Computed values

Formula; Space group; Case; Functional; Longitudinal modulus C_L as entered in AMSET [GPa]
Cu2ZnTiTe4; P-42m; temperature: 600, bands: hse06, carriers: holes, doping: 19; strained cells' stresses (r2SCAN); 58
TaCoGe; F-43m; temperature: 300, bands: hse06, carriers: holes, doping: 19; strained cells' stresses (r2SCAN); 359
Mg2HgZnSb4; Pc; temperature: 600, bands: hse06, carriers: electrons, doping: 19; strained cells' stresses (r2SCAN); 72
NaAg3NiPdO6; R3c; temperature: 600, bands: hse06, carriers: electrons, doping: 19; strained cells' stresses (r2SCAN); 182